r2SCAN meta-GGA run on SrTi2SnO6 (P4/mmm) (remark: doubtful) finished: reciprocal of the direction-averaged inverse hole effective mass = 0.826 m₀